First-principles data

Within r²SCAN, YCu5 on AlN(000-1) is found to have an interfacial energy per unit area (γ_int) of 1.54 J/m^2.
Within r²SCAN, LaCu₂/AlGaN₂(101̄0) is found to have an interfacial energy per unit area (γ_int) of 0.40 J/m^2.
AuIn2 on GaN(0001) was studied in r²SCAN, where its interfacial energy per unit area (γ_int) equals 1.57 J/m^2.
Within r²SCAN, Ta/InAlP₂(001) is found to have an interfacial energy per unit area (γ_int) of 0.16 J/m^2.
Within r²SCAN, Rh₂Si/CdTe(001) is found to have an interfacial energy per unit area (γ_int) of 1.16 J/m^2.
Within r²SCAN, RuO₂/ZnO(101̄0) is found to have an interfacial energy per unit area (γ_int) of 0.92 J/m^2.
Within r²SCAN, Zr₂Pd/AlAs(110) is found to have an interfacial energy per unit area (γ_int) of 0.23 J/m^2.
Within r²SCAN, La₃Sn₇/Ge(001) is found to have an interfacial energy per unit area (γ_int) of 0.15 J/m^2.